Relaxed structures from a DFT study of a Si dangling bond (backed by three Si) near the interface of HfSiO4 on Si(001)

They can include metastable forms and reference structures, such as a clean host or a free molecule. Learned potentials proposed many of the starting structures, and made any amorphous part.

A reaction's end (H4Hf19O88Si123), relaxed in r2SCAN:
234
Lattice="10.8885 0 0 0 10.8885 0 -1.2979 0.0441 32.6726" pbc="T T T"
O 9.244 1.432 0.137
O 1.203 3.94 0.061
O 3.591 6.817 0.068
Si 4.825 5.775 0.431
Si 5.626 10.248 0.441
Si 0.25 5.228 0.451
Si 8.103 2.504 0.628
Si 7.432 8.653 0.619
Si 10.35 0.351 0.685
Si 2.279 2.887 0.743
Si 2.55 7.928 0.72
Si 9.326 4.184 1.729
Si 6.479 1.242 1.761
Si 6.45 6.876 1.79
Si 3.842 9.533 1.849
Si 3.844 4.153 1.899
Si 9.189 9.572 1.877
Si 1.04 1.416 2.042
Si 1.103 6.729 2.056
Si 5.19 2.688 3.147
Si 7.887 5.492 3.086
Si 10.557 8.176 3.218
Si 2.466 10.889 3.227
Si 7.855 0.028 3.274
Si 10.577 2.848 3.288
Si 5.124 8.153 3.278
Si 2.504 5.431 3.38
Si 6.561 4.088 4.496
Si 3.805 1.388 4.574
Si 9.222 1.426 4.599
Si 9.19 6.821 4.563
Si 1.079 9.527 4.567
Si 6.5 9.536 4.618
Si 1.079 4.104 4.683
Si 3.82 6.829 4.694
Si 10.611 0.034 5.916
Si 5.214 5.429 5.941
Si 5.144 0.027 5.958
Si 2.442 2.713 5.981
Si 7.875 2.771 5.953
Si 10.574 5.492 5.959
Si 2.421 8.198 5.985
Si 7.863 8.172 5.964
Si 1.072 1.358 7.335
Si 6.515 1.395 7.302
Si 3.819 4.095 7.303
Si 9.237 4.117 7.332
Si 1.051 6.838 7.322
Si 6.528 6.801 7.342
Si 3.788 9.561 7.341
Si 9.25 9.556 7.284
Si 7.879 0.019 8.643
Si 2.438 5.467 8.644
Si 2.431 0.018 8.715
Si -0.288 2.742 8.682
Si 5.169 2.747 8.673
Si 7.887 5.46 8.717
Si -0.294 8.204 8.671
Si 5.152 8.177 8.687
Si 3.821 1.396 10.037
Si 9.211 1.378 10.027
Si 1.098 4.113 10.025
Si 3.773 6.816 10.043
Si 9.248 6.85 10.047
Si 6.538 9.546 10.032
Si 6.506 4.097 10.068
Si 1.067 9.527 10.059
Si 5.179 0.025 11.388
Si 7.847 2.712 11.422
Si 2.491 2.782 11.385
Si -0.266 5.485 11.376
Si 5.136 5.47 11.414
Si 2.428 8.167 11.432
Si 7.88 8.187 11.423
Si -0.318 10.898 11.369
Si 1.099 1.381 12.627
Si 9.229 4.128 12.688
Si 3.836 9.545 12.741
Si 6.479 1.361 12.834
Si 3.823 4.12 12.834
Si 1.073 6.799 12.813
Si 6.489 6.832 12.778
Si 9.231 9.56 12.789
Si -0.235 2.758 13.927
Si 2.436 0.041 14.001
Si 7.811 5.399 14.083
Si -0.296 8.192 14.14
Si 5.156 2.747 14.242
Si 2.467 5.483 14.208
Si 5.157 8.208 14.179
Si 7.861 10.889 14.185
Si 9.312 1.462 15.299
Si 1.058 4.028 15.415
Si 9.149 6.813 15.401
Si 1.162 9.563 15.409
Si 3.661 1.379 15.5
Si 6.529 4.104 15.625
Si 3.885 6.796 15.6
Si 6.513 9.554 15.656
H 6.396 6.729 16.529
Si -0.134 0.194 16.602
Si -0.487 5.284 16.593
Si 8.319 2.979 16.788
Si 2.748 8.493 16.817
Si 4.879 10.798 16.831
Si 2.01 2.438 16.886
Si 7.546 7.763 16.868
Si 5.329 5.585 17.09
O 9.333 4.215 17.239
O 0.895 1.27 17.375
O 3.856 9.624 17.525
H 9.972 10.33 17.615
O 0.322 6.167 17.687
O 5.345 0.824 18.114
O 8.201 2.045 18.096
O 2.072 8.205 18.288
O 2.373 2.979 18.367
O 7.676 7.609 18.471
Hf 0.581 7.167 19.318
O 3.14 0.643 19.621
Si 4.772 1.002 19.612
O -0.32 0.451 19.837
O 9.911 8.562 19.78
Hf 8.829 1.723 19.949
Hf 3.188 9.413 19.884
Hf 1.507 2.097 19.978
O 9.794 5.886 20.005
O -0.126 3.264 20.139
O 4.148 7.736 20.113
O 5.082 2.446 20.239
O 7.504 0.383 20.297
O 4.324 5.046 20.264
O 1.936 6.252 20.337
O 1.266 9.218 20.346
O 8.311 3.635 20.449
Hf 8.236 7.29 20.373
Si -0.234 9.845 20.512
O 5.193 10.537 20.472
Si 9.701 4.387 20.718
Si 3.509 6.367 20.746
Si 4.231 3.618 21.013
O 2.69 3.166 21.094
O 7.589 8.988 21.272
Si 6.614 10.366 21.441
O 7.037 6.228 21.649
O 1.377 0.949 21.887
O 9.33 1.662 22.103
O 3.163 9.762 22.055
O -0.633 9.904 22.074
O 9.951 4.732 22.292
O 3.61 6.565 22.329
O 9.284 7.36 22.335
O 4.894 3.878 22.507
O 6.908 0.578 22.649
O 5.731 9.251 22.61
Si 2.658 0.296 22.715
O 3.826 1.355 22.92
Si 8.016 1.675 23.118
Si 9.652 6.036 23.216
Hf 7.335 8.008 23.199
Hf -0.189 0.399 23.316
Hf 6.541 5.04 23.329
Hf 4.119 8.197 23.321
O 7.34 3.12 23.366
O 5.729 6.969 23.9
O 8.24 5.907 24.049
O 2.07 7.999 24.02
O 1.845 10.903 24.104
Hf 4.56 2.681 24.203
O 0.033 6.192 24.178
O 8.898 1 24.351
O 7.836 9.145 24.662
Si 1.335 6.822 24.879
O 5.675 1.308 25.013
O -0.24 10.025 24.958
O 5.615 4.385 25.166
O 2.431 5.665 25.208
O 3.969 9.209 25.163
O 2.998 3.113 25.332
Hf 1.74 9.434 25.726
Hf 8.857 10.327 25.798
Si 2.517 4.392 26.207
O 0.957 7.68 26.201
Si 5.906 1.1 26.577
Si 4.527 9.267 26.688
O 7.442 0.688 26.919
O -1.057 1.179 26.95
O 1.059 4.281 26.934
O 5.652 8.163 27.063
O 5.06 10.729 27.077
Hf 5.704 4.424 27.212
O 1.202 10.629 27.221
O 5.612 2.495 27.301
O 3.58 4.615 27.444
O 8.976 9.176 27.404
O 3.158 9.101 27.522
O 7.622 4.715 27.733
Si 0.206 0.778 27.82
O 1.131 2.018 28.394
O 5.186 6.145 28.644
Si 5.798 7.652 28.621
Hf 8.404 1.101 28.678
Hf 0.596 4.096 28.781
O 9.565 3.208 28.887
Si 8.471 8.894 28.904
Si 8.643 4.601 28.985
O 7.383 7.68 28.998
O 3.54 0.848 29.056
O -0.926 5.612 29.057
O -0.592 0.305 29.185
O 5.247 3.809 29.543
O 7.837 10.27 29.467
Si 2.312 1.698 29.573
O 1.617 5.719 29.639
O 4.905 8.57 29.585
Hf 3.677 5.048 29.697
Hf 3.346 9.78 29.662
O 7.168 2.077 29.782
O -1.088 8.511 29.82
O 2.407 3.31 29.891
O 1.614 8.774 29.924
O 7.719 4.554 30.328
Si 6.544 3.403 30.428
Hf 0.176 7.018 30.396
O 1.579 0.668 30.602
Hf 0.194 10.102 30.738
O 3.977 5.389 31.586
O 3.847 10.263 31.562
O -0.951 6.101 31.719
H 6.559 8.292 31.923
O 6.109 3.194 31.962
O -1.042 10.796 32.044
O 0.401 8.427 32.057
H 1.685 2.225 32.326

A reaction's end (H4Hf19O88Si123), relaxed in HSE06:
234
Lattice="10.8885 0 0 0 10.8885 0 -1.2979 0.0441 32.6726" pbc="T T T"
O 1.194 3.939 0.102
O 3.598 6.82 0.101
O 9.252 1.429 0.165
Si 4.825 5.773 0.449
Si 0.248 5.23 0.477
Si 5.624 10.248 0.464
Si 8.11 2.501 0.641
Si 10.352 0.347 0.711
Si 2.551 7.928 0.737
Si 7.427 8.658 0.651
Si 2.275 2.889 0.771
Si 9.326 4.184 1.747
Si 6.483 1.242 1.774
Si 6.449 6.874 1.809
Si 3.844 4.155 1.918
Si 3.843 9.53 1.87
Si 9.186 9.575 1.903
Si 1.041 1.415 2.065
Si 1.103 6.733 2.075
Si 7.888 5.492 3.101
Si 5.193 2.688 3.159
Si 10.557 8.178 3.236
Si 2.469 10.887 3.244
Si 7.853 0.033 3.292
Si 10.578 2.85 3.303
Si 5.124 8.152 3.293
Si 2.506 5.434 3.396
Si 6.563 4.088 4.506
Si 3.809 1.389 4.585
Si 9.223 1.429 4.613
Si 9.192 6.821 4.576
Si 1.081 9.527 4.58
Si 6.5 9.536 4.629
Si 1.081 4.106 4.694
Si 3.821 6.831 4.709
Si 10.613 0.036 5.923
Si 5.217 5.429 5.948
Si 5.147 0.027 5.966
Si 2.445 2.713 5.987
Si 7.877 2.773 5.963
Si 10.577 5.493 5.967
Si 2.423 8.2 5.995
Si 7.865 8.173 5.971
Si 1.075 1.359 7.339
Si 6.518 1.396 7.306
Si 3.822 4.095 7.306
Si 9.24 4.119 7.338
Si 1.054 6.839 7.327
Si 6.531 6.801 7.346
Si 3.79 9.563 7.346
Si 9.253 9.557 7.287
Si 7.883 0.02 8.642
Si 2.442 5.468 8.643
Si 2.433 0.02 8.716
Si -0.284 2.743 8.682
Si 5.171 2.748 8.673
Si 7.891 5.461 8.719
Si -0.291 8.206 8.671
Si 5.155 8.178 8.687
Si 3.824 1.398 10.034
Si 9.215 1.379 10.023
Si 1.102 4.112 10.021
Si 3.777 6.816 10.039
Si 9.252 6.852 10.044
Si 6.543 9.547 10.028
Si 6.51 4.097 10.065
Si 1.07 9.528 10.057
Si 5.184 0.027 11.379
Si 7.851 2.711 11.415
Si 2.496 2.784 11.379
Si -0.261 5.486 11.366
Si 5.141 5.472 11.407
Si 2.433 8.168 11.424
Si 7.884 8.188 11.416
Si -0.315 10.9 11.363
Si 1.103 1.382 12.617
Si 9.233 4.13 12.675
Si 3.843 9.546 12.728
Si 6.481 1.363 12.824
Si 3.829 4.122 12.825
Si 1.081 6.797 12.8
Si 6.494 6.833 12.767
Si 9.234 9.562 12.778
Si -0.232 2.76 13.911
Si 2.446 0.043 13.983
Si 7.818 5.401 14.068
Si -0.289 8.19 14.118
Si 5.163 2.752 14.231
Si 2.476 5.486 14.196
Si 5.163 8.211 14.163
Si 7.859 10.887 14.171
Si 9.309 1.464 15.277
Si 1.064 4.03 15.395
Si 9.156 6.817 15.378
Si 1.17 9.56 15.378
Si 3.668 1.383 15.482
Si 6.538 4.11 15.611
Si 3.897 6.801 15.583
Si 6.514 9.551 15.642
H 6.42 6.728 16.424
Si -0.131 0.189 16.559
Si -0.482 5.287 16.568
Si 8.325 2.981 16.77
Si 7.547 7.754 16.848
Si 2.753 8.497 16.796
Si 4.88 10.798 16.817
Si 2.007 2.432 16.86
Si 5.361 5.613 17.076
O 9.34 4.217 17.201
O 0.9 1.258 17.32
O 3.853 9.63 17.505
H 9.986 10.33 17.584
O 0.314 6.169 17.669
O 5.343 0.817 18.105
O 8.214 2.061 18.086
O 2.354 2.964 18.347
O 2.076 8.21 18.263
O 7.678 7.593 18.447
Hf 0.592 7.168 19.295
O 3.15 0.648 19.617
Si 4.78 1.004 19.604
O -0.322 0.45 19.822
O 9.92 8.56 19.765
Hf 8.831 1.728 19.94
Hf 3.194 9.418 19.868
Hf 1.521 2.108 19.98
O 9.805 5.888 19.999
O -0.117 3.264 20.141
O 4.151 7.742 20.082
O 5.085 2.452 20.223
O 7.502 0.395 20.294
O 4.338 5.055 20.259
O 1.951 6.26 20.31
O 1.272 9.222 20.319
O 8.327 3.641 20.444
Hf 8.244 7.292 20.357
Si -0.227 9.846 20.494
O 5.199 10.544 20.467
Si 9.714 4.392 20.712
Si 3.518 6.379 20.727
Si 4.246 3.627 21.004
O 2.707 3.179 21.082
O 7.588 8.988 21.254
Si 6.62 10.369 21.432
O 7.055 6.235 21.645
O 1.383 0.955 21.878
O 3.168 9.77 22.046
O 9.331 1.658 22.098
O -0.618 9.906 22.053
O 9.962 4.74 22.283
O 3.616 6.596 22.305
O 9.288 7.364 22.321
O 4.906 3.879 22.498
O 6.918 0.573 22.646
O 5.74 9.254 22.603
Si 2.658 0.299 22.707
O 3.815 1.362 22.93
Si 8.022 1.672 23.114
Si 9.659 6.045 23.202
Hf 7.343 8.01 23.184
Hf -0.189 0.396 23.303
Hf 6.556 5.04 23.322
Hf 4.128 8.206 23.322
O 7.348 3.116 23.359
O 5.739 6.969 23.881
O 8.251 5.912 24.036
O 2.085 7.996 24.028
O 1.837 10.899 24.087
Hf 4.557 2.692 24.2
O 0.041 6.202 24.161
O 8.905 0.998 24.343
O 7.857 9.131 24.655
Si 1.334 6.826 24.878
O -0.242 10.035 24.949
O 5.667 1.324 25.018
O 5.626 4.388 25.16
O 2.421 5.669 25.222
O 3.962 9.213 25.174
O 3.003 3.129 25.333
Hf 1.732 9.441 25.719
Hf 8.855 10.324 25.795
Si 2.519 4.397 26.216
O 0.946 7.689 26.189
Si 5.904 1.107 26.576
Si 4.511 9.281 26.7
O 7.436 0.678 26.916
O 1.069 4.273 26.947
O -1.069 1.176 26.964
O 5.631 8.175 27.076
O 5.048 10.745 27.075
Hf 5.708 4.43 27.21
O 1.191 10.645 27.204
O 5.629 2.504 27.302
O 3.588 4.618 27.446
O 8.973 9.184 27.412
O 3.146 9.121 27.532
O 7.623 4.721 27.74
Si 0.199 0.776 27.827
O 1.119 2.013 28.411
O 5.179 6.147 28.648
Si 5.784 7.657 28.628
Hf 8.4 1.097 28.678
Hf 0.591 4.094 28.788
O 9.561 3.208 28.885
Si 8.466 8.896 28.908
Si 8.64 4.596 28.988
O 7.368 7.693 28.997
O 3.524 0.844 29.083
O -0.929 5.603 29.072
O -0.596 0.3 29.19
O 7.84 10.27 29.474
Si 2.296 1.693 29.59
O 5.251 3.815 29.559
O 4.888 8.564 29.596
Hf 3.675 5.041 29.713
O 1.608 5.712 29.654
Hf 3.339 9.781 29.689
O 7.171 2.079 29.783
O -1.097 8.505 29.829
O 2.398 3.306 29.894
O 1.603 8.784 29.938
O 7.721 4.55 30.331
Si 6.55 3.399 30.435
Hf 0.165 7.012 30.411
O 1.565 0.668 30.619
Hf 0.18 10.098 30.752
O 3.963 5.385 31.602
O 3.845 10.259 31.588
O -0.946 6.094 31.743
O 6.127 3.187 31.971
H 6.556 8.299 31.957
O 0.408 8.418 32.067
O -1.041 10.781 32.076
H 1.671 2.233 32.344
